First-principles data

1. Pb₅SSe₂Te₂ (I4mm): PBEsol minimum optical phonon frequency ω_min at the Γ point (imaginary modes negative) -51.51 cm^-1
2. HgCdBeTe₃ (Cm): LDA (remark: doubtful: it includes the strain energy of another functional's geometry) E_f -0.25 eV atom⁻¹
3. ZnMgSrSi₂ (I4̄m2): r2SCAN density 3.754 g/cm3, average nearest-neighbor distance ⟨dNN⟩ 2.689 Å, lattice parameter a 4.387 Å, c-axis length 10.73 Å, avg. NN distance at the Mg site (4 neighbors) 2.644 Å
4. ZnCuPtHf (F4̄3m): PET-OMAD-S (machine-learned potential) average volume per atom 15.2 A^3/atom
5. Ti₅WC₄Si₂ (P3m1): PBEsol incompressibility 213 GPa
6. GaAlSb2 (P3m1): PET-OMAD-S+D3(BJ) (machine-learned potential) average volume per atom 27.8 A^3/atom
7. Sb2AsP9 (P1): rVV10 average volume per atom 22.4 A^3/atom
8. HgCs₂Te₂ (I4/mmm): r2SCAN average volume per atom 57.6 A^3/atom